DFT results

When the band of the antisymmetric deformation of CH3 bonded to N (12 modes per cell) at the reacting site after the step O-SiMe3* + Sn(NMe2)4 → O-Sn(NMe2)3* + SiMe3(NMe2) (earlier: SiMe3(NMe2) binds at O-H and loses NMe2 as HNMe2) on α-cristobalite SiO2(101) slab bearing 4.9 single silanols (≡Si-OH) per square nanometer of surface (cell area 1.6 nm²) is calculated with rev-vdW-DF2 (remark: such values missed their lab check in r2SCAN+rVV10; the product may have lower forms), the intensity-weighted average harmonic wavenumber is 1439 cm-1.
We ran r2SCAN on H_O in a-InGaSnZnO (In:Ga:Sn:Zn = 2:1:1:2) (H bound to Zn/In at 1.84/1.91 Å, q = 0, no O closer to H than the one at 2.77 Å) (remark: a learned potential made the glass) and found that its Bader charge on H is -0.42 e.
When monolayer SnS2 supported by a polar CuGaP2Se6 monolayer (√3×√3 on 1×1, 30° twist, polar layer lattice-matched by strain, its polarization P directed toward SnS2, contact at its Cu-side surface) is calculated with optB86b-vdW (remark: not checked against measurements), the valence band edge referenced to the upper vacuum level is -5.790 eV and the conduction band minimum relative to the top vacuum level is -5.346 eV.
When bond cleavage in HCOOH* yielding COOH* and H* on the (10-15) facet of Ru after preadsorption of 1.8 C5H4Et per nm² (surface cell area 1.69 nm²) is calculated with RPBE//rev-vdW-DF2 (remark: the saddle is mainly another motion than the bond's breaking), the reverse activation energy relative to the separately adsorbed products is 0.82 eV.
We ran harmonic transition-state theory on rev-vdW-DF2 on the reaction Si2H6* → SiH3SiH2* + H* on Si-terminated PtSi(011) (axes b < a < c) precovered with 3.8 CH3 per nm² (surface cell area 1.58 nm²) (remark: this method missed its lab check on clean surfaces' barriers; any barrier to entering the layer is left out) and found that its log10(sr) at 300 °C, with sr the reactive sticking coefficient without blocking by the layer is -1.7.
When H(ads) on NiAl(110) with Al/Ni termination and 7.5 I(ads) per nm² already present (surface cell area 0.94 nm²) is calculated with rev-vdW-DF2, the shortest interfacial H–Ni bond, adsorbate H to surface Ni is 1.64 Å and the shortest interfacial H–Al bond, adsorbate H to surface Al is 1.88 Å.
When the reaction Al(C2H5)(Cp)* → Al(Cp)* + C2H5* on Al-terminated D023-ZrAl3(110) is calculated with optB88-vdW//rev-vdW-DF2 (remark: this method puts whole depositions too far uphill), the reaction energy relative to isolated adsorbed species, without coadsorbate interactions is -0.08 eV.
When the aqueous oxidation of the Si-H bond of SiH3-H by H2O2 with F⁻ (3 further explicit waters, etchant at 1 mol/L, its parts already together, multistep oxidation) is calculated with ωB97M-V/SMD//B3LYP-D4 (remark: this method missed its lab check), the in vacuo electronic energy contribution to the free energy of activation at 25 °C is 45.0 kJ mol⁻¹, the ΔΔG‡_solv (continuum model, 25 °C) is 46.7 kJ mol⁻¹, the ZPE contribution to ΔG‡ at 25 °C is -6.6 kJ mol⁻¹, the thermal enthalpy part of the Gibbs energy barrier at 25 °C is -0.5 kJ mol⁻¹ and the −TΔS contribution to ΔG‡ at 25 °C is 39.0 kJ mol⁻¹.
When the nitrogen-niobium pair (NS–NbMo) in 2H-MoS2 (No. 194) (2H phase, experimental lattice parameters, -1 charge state, Cs symmetry) is calculated with r2SCAN, the average distance between the defect N atom and 2 neighboring Mo atoms is 2.003 Å and the total spin magnetic moment is 1 μ_B.
When interstitial H near the HfO2/GaAs(110) interface (0.0 Å into the GaAs from interface 2, the lower (110) face of GaAs against HfO2, bonded to 1 H at charge +1, bonded to 1 Hf at charge -1) is calculated with HSE06 (remark: one site in one model; the defect moves or rebonds away from this site), the total spin magnetization in charge state 0 is 1 μ_B, the minimum bond length at the H atom (H–H bond), charge state 0 is 0.757 Å, the IAO-based partial atomic charge on H at total charge 0 is 0.04 e and the largest atomic Hirshfeld spin population, on Ga, charge state 0 is 0.40 μ_B.
When B_Si–H near the interface of HfO2/SiO2 on Si0.75Ge0.25(001) biaxially strained to Si (0.0 Å inside Si0.75Ge0.25 from interface 1, the top Si0.75Ge0.25 (001) surface capped by SiO2) is calculated with TASK (remark: one site in one model; one charge is only metastable; the same calculation in HSE06 missed its lab check), the (0/-2) charge transition level above the VBM of Si0.75Ge0.25 is 1.66 eV.
We ran DD-r2SCAN on the chlorine-germanium pair (ClO–GeZr) in m-ZrO2 (global-minimum configuration found for each charge state) (remark: not checked against measurements) and found that its relaxation volume ΔV_rel of the -1 charge state, Fermi energy at the valence band edge is 9.2 Å3, its relaxation volume for q = -1, EF at the CBM is 8.9 Å3, its sensitivity of the defect formation energy to biaxial tensile strain in the (001) plane, charge state -1, electron chemical potential at the VBM is -284 meV/% and its dE_f/dε (uniaxial stress ∥ [100], tensile ε > 0, q = -1, EF = E_VBM) is -36 meV/%.
We ran PBEsol on a NaCl-type MgO–ZnO superlattice with (001) orientation (alternating 1 and 1 cation layers, zero stress, space group P4/mmm, pseudocubic axes with a ≤ b) (remark: the same calculation in r2SCAN+rVV10 missed its lab check) and found that its soft-mode frequency (E ∥ a) is 183 cm-1, its b-axis soft-mode frequency is 183 cm-1, its polar soft-mode frequency ωSM along c is 247 cm-1, its Δε_soft/ε_ion along a is 0.21, its soft-mode fraction of the ionic dielectric constant along b is 0.21 and its proportion of the ionic dielectric response along c arising from the soft phonon is 0.55.
When the gas-phase reaction TiBr4 + PH3 → Ti(PH2)Br3 + HBr is calculated with transition-state theory with Eckart tunneling on ωB97M-V//ωB97X-D3(BJ) (remark: this method missed its lab check on rates), the base-10 logarithm of the limiting high-pressure rate constant k∞ in cm³ molecule⁻¹ s⁻¹ at 100 °C is -34.3, the base-10 logarithm of the limiting high-pressure rate constant k∞ in cm³ molecule⁻¹ s⁻¹ at 200 °C is -29.7, the base-10 logarithm of the limiting high-pressure rate constant k∞ in cm³ molecule⁻¹ s⁻¹ at 300 °C is -26.7 and the base-10 logarithm of the limiting high-pressure rate constant k∞ in cm³ molecule⁻¹ s⁻¹ at 400 °C is -24.5.
When MoOCl4(ads) → MoCl4(ads) + O(ads) on MoSi2(112) (tetragonal, Si termination, I precoverage 5.6 nm⁻²) (surface cell area 1.24 nm²) is calculated with r2SCAN+rVV10//rev-vdW-DF2 (remark: the same calculation in rev-vdW-DF2 missed its lab check on clean surfaces' barriers; the barrier may be too high, as the path starts above the reactants' lowest state; the surface itself rearranges; the layer rearranges into a higher form than its reference, and a lower one may exist; the search may have missed a lower arrangement of the layer; it binds differently on the clean surface; the clean surface's value is doubtful), the coverage-induced shift of the transition-state energy from its clean-surface value, both relative to the gas phase is 3.02 eV.
We ran HSE06 on near-interface O interstitial in the m-HfO2(001)/a-SiO2 stack (depth of 5.5 Å in amorphous SiO2 from interface 1, 1 O neighbor(s) in charge state +2, 2 Si neighbor(s) in charge state -2) (remark: one site in one model; includes a wider rearrangement of the stack; the defect moves or rebonds away from this site; not converged with the cell's size; its depth differs with its charge; this method missed its lab check) and found that its ε(+2/-2) − E_VBM (monoclinic HfO2) is 2.06 eV, its EC(m-HfO2) − E(+2/-2) is 3.62 eV, its +2/-2 CTL referenced to the VBM of amorphous SiO2 is 2.61 eV and its (+2/-2) charge transition level below the CBM of amorphous SiO2 is 4.86 eV.
We ran r2SCAN on an isolated 1.12 nm thick (110) slab of Mo3Si (No. 223) (13 atomic layers, Si-terminated on both sides, T = 300 K, transport along [001]) (remark: not checked against measurements) and found that its ballistic conductance per unit width at E − EF = -0.2 eV is 6.67 G₀/nm, its ballistic conductance per unit width at E − EF = -0.1 eV is 7.04 G₀/nm, its ballistic conductance per unit width at E − EF = +0.1 eV is 9.10 G₀/nm and its ballistic conductance per unit width at E − EF = +0.2 eV is 9.67 G₀/nm.
We ran rev-vdW-DF2 on gaseous GaC7H10N in the saturated vapor over solid Ga2(C5H4N)2(Me)4 (C5H4N has SMILES [c-]1ccccn1) (molecular crystal, C2/c, Z = 4 (primitive cell), ordered model of the disordered structure) (remark: this method missed its lab check on differences between like compounds; melting and decomposition are ignored; this method overstates metal-organics' vapor pressures, on average over tenfold; this functional's sublimation energies depend on the pseudopotentials) and found that its mole fraction at T(P_vap = 1 Torr) is 1.5e-05.
We ran B3LYP-D4/C-PCM with 12 explicit outer waters on [Sb(O2)(OH)5]2− in water (octahedral, singlet, ligand bound by 1 O; ligand, in any protonation state: peroxide) and found that its average distance from antimony to the oxygen donor atoms of the ligand is 2.047 Å, its mean antimony–oxygen distance for coordinated OH⁻ is 2.024 Å, its number of H-bonds donated by the solute to the outer waters is 4 and its number of hydrogen bonds donated to the solute by outer-shell water molecules is 10.
When an O atom (bonded to 2 In and 2 Zn; 2.69 Å from the defect) at an O vacancy with one H 2.3 Å away (charge -1; as H on metal; the missing O was bonded to 1 In and 2 Ga; the metals nearest to the vacant site are Ga at 1.5 Å, Zn at 1.6 Å, Zn at 2.3 Å, Ga at 2.5 Å and Ga at 3.0 Å) in amorphous InGaZnO4 is calculated with HSE06 on r2SCAN geometries (remark: such values missed their lab check; a learned potential made the glass; metals trap two of the electrons, and in HSE06 such forms are almost never as stable as charge +1), the ¹⁷O quadrupole coupling constant (C_Q) is 2.66 MHz.
We ran r2SCAN+rVV10 on Sc-doped wurtzite Zn0.67Mg0.33O with Sc on 12.5% of cation sites and charge-compensating vacancies on 6.25% of cation sites (no applied stress, one SQS realization with cell contents Zn23Mg16Sc6O48, uniformly poled (one domain)) (remark: not checked against measurements) and found that its stiffness tensor element c11 is 168 GPa, its stiffness tensor element c12 is 110 GPa, its stiffness tensor element c13 is 89 GPa, its stiffness tensor element c33 is 65 GPa and its stiffness tensor element c44 is 48 GPa.
We ran BEEF-vdW on rev-vdW-DF2 geometries on an ordered monolayer of the thiol C4H10S (R-SH → RS* + ½ H2, R = butyl) on bare RuAl(110) (3.99 molecules per nm², 1 per cell) (remark: this kind of calculation missed its lab check; r2SCAN+rVV10's magnetism here may be an artefact; such changes were mostly too negative) and found that its work function shift ΔΦ on coating is -1.13 eV.
We ran RPBE//r2SCAN+rVV10 on the etch step *HfF4 + HF(g) → *HfF4-F + H (on 1 O) (HF splitting its H-F bond) on F-covered monoclinic HfO2(-111), 18.3 F atoms/nm² (starting geometry around one Hf atom: Hf-O bonds of 1.96, 1.98, 2.22 Å, Hf-F bonds of 2.01, 2.05, 2.14, 2.34 Å, in a cell of 1.31 nm²) (remark: not checked against measurements; an adsorbed atom ends beneath the surface; other bonds change too; the surface is metastable, as it has a lower form) and found that its relative energy of the most energetically favourable product found for the same dissociation (separated reactants taken as zero, bonding possibly unlike that in the equation) is -0.26 eV.
When an O atom (bonded to 1 In and 3 Zn; 3.39 Å from the defect) at interstitial H (charge -1; as H on metal; nearest metals Zn at 1.7 Å, Zn at 1.7 Å, Zn at 2.6 Å, In at 2.6 Å and In at 3.3 Å) in non-crystalline In-Zn oxide of metal composition In:Zn = 1:5 is calculated with r2SCAN (remark: not checked against measurements; a learned potential made the glass; usually not the lowest form at this charge; without the cell's charged background, about 0.2 eV higher per unit of positive charge; with the core hole its sign may differ), the O 1s XPS binding energy shift (initial-state approximation) referenced to the mean of all O sites in the defect-free film is 0.55 eV and the change in the atom's initial-state O 1s binding energy on introducing the defect is 0.19 eV.
When an O vacancy near the interface of HfO2 on GaN(0001) (0.8 Å into the amorphous HfO2 from interface 1, the Ga face, (0001), of GaN against HfO2, total charge +2, reaction: H in the O vacancy + H on a nearby anion → the vacancy + H2) is calculated with HSE06 (remark: one path at one site in one model; may include a change elsewhere in the stack; the reactants have a lower arrangement; not checked against measurements), the ΔE‡ (forward) is 1.37 eV and the energy of reaction (final minus initial state) is 1.07 eV.
We ran rev-vdW-DF2 on the band of the C-H stretch of CH3 bonded to two Rh (the higher in wavenumber of 2 such; one mode per cell) at the reacting site before the step Me* + H* → CH4 (earlier: CH4 dissociates at a bond to H) on clean Rh(111) surface (cell area 1.0 nm²) (remark: not checked against measurements) and found that its IR band intensity per simulation cell (electric field along the surface normal) is 0.9 km/mol.
When one Ti atom on free-standing monolayer 1H-MoS2 with one S vacancy in the upper face, at 2% biaxial tension (where it lands from above, in a periodic sheet of 80 atoms) is calculated with HSE06+rVV10 on r2SCAN+rVV10 geometries, the HOMO level, with the atom-side vacuum level as zero is -5.89 eV and the absolute LUMO level on the vacuum scale, atom side is -4.35 eV.
We ran HSE06 on the scandium-scandium pair (ScHf–ScHf) in HfZrO4 (No. 7) (polar orthorhombic phase, Hf and Zr in alternate (001) planes, charge -1, spin 1/2, about C1 symmetry, nucleus: O with 2 Zr at 2.04 to 2.14 Å and 1 Hf at 2.15 Å, 2.77 Å from the atom with the most spin) (remark: this charge is never the stable one) and found that its smallest-magnitude principal value of the ¹⁷O hyperfine tensor is -0.90 MHz, its ¹⁷O principal hyperfine coupling constant (middle by magnitude) is -1.01 MHz, its principal component of A(¹⁷O) with the largest absolute value is -14.2 MHz and its core spin-polarisation contribution to A_iso(¹⁷O) is 3.47 MHz.
We ran r2SCAN+rVV10 on the reaction Al-O + HBr → Al-Br + H-O of one molecule with one Al-O bond in glassy Al2SiO5 (2.09 Å reactive Al–O bond, one picked for a low TS, attacked Al: 5 O neighbours, leaving-group O: 1 Si and 2 Al neighbours at 92° and 132° to the bond, product state) (remark: a learned potential made the glass) and found that its Al–O distance (attacked atom to leaving atom) is 2.76 Å, its distance between the attacked Al and the Br of the molecule is 2.41 Å, its separation of the migrating hydrogen from the molecule-derived bromine is 2.23 Å and its internuclear distance r from the migrating H to the leaving-group O is 1.00 Å.
We ran HSE06+D3(BJ) on an N vacancy with added H near the interface of h-BN on monolayer WSe2 (1.9 Å into the h-BN from interface 1) (remark: one site in one model; its depth differs with its charge) and found that its total spin magnetization in charge state +1 is 1 μ_B, its shortest interatomic distance from the H atom to a bonded neighbour, B, charge state +1 is 1.223 Å, its IAO-based partial atomic charge on H at total charge +1 is 0.03 e and its largest atomic Hirshfeld spin population, on B, charge state +1 is 0.27 μ_B.
When hafnium-site calcium (CaHf) in 1T-HfS2 (No. 164) (chemical potentials referenced to the elemental phases) is calculated with HSE06 (remark: a hybrid suits this metal reservoir poorly; not checked against measurements), the ΔHf (EF = E_VBM + Eg/2) is 2.49 eV, the lowest-formation-energy charge state at midgap is -2 e, the formation energy E_f of the defect with charge 0 for a Fermi level at the top of the valence band is 3.93 eV and the formation energy E_f of the defect with charge -2 for a Fermi level at the top of the valence band is 4.36 eV.
When chlorine interstitial defect in amorphous In-Ga-Zn oxide of metal composition In:Ga:Zn = 2:1:2 (site-averaged, EF at the CBM, relative to ½Cl2) is calculated with HSE06 (remark: a learned potential made the glass; not checked against measurements), the E_form, charge state -1 is -0.71 eV.